As substituting for Si at the metastable coincidence interface between tetragonal MoSi2(110) and O-terminated α-quartz SiO2(0001), 1.59 nm² of interface per solute atom, surface cell ratio 9:7, relative rotation 19°, residual SiO2 strain 4.4% / 4% / RPBE (remark: not checked against measurements; an idealized interface, with no sites tried inside the SiO2; the partner has distorted; the clean interface may be only metastable) / segregation energy from a substitutional site in bulk MoSi2 (negative if bound) (most stable site): -0.94 eV
Cu substituting for Si at the (103)[010] symmetric tilt grain boundary in C11b MoSi2, one solute atom per 0.99 nm² / RPBE (remark: not checked against measurements) / segregation energy from a substitutional site in bulk MoSi2 (negative if bound) (most stable site): -0.99 eV
Cl in place of Mo at the MoSi2(110) (tetragonal) / TaN(0001) (WC-type, N-terminated) coincidence interface, most open Mo site, solute density 1/0.71 nm⁻², coincidence cell 4:9, twist 0.1°, ε(TaN) = 2.8%, 2.5% / r2SCAN meta-GGA (remark: not checked against measurements; an idealized interface, with no sites tried inside the TaN; the solute relaxes over 1 Å off that site) / segregation energy from a substitutional site in bulk MoSi2 (negative if bound): -4.06 eV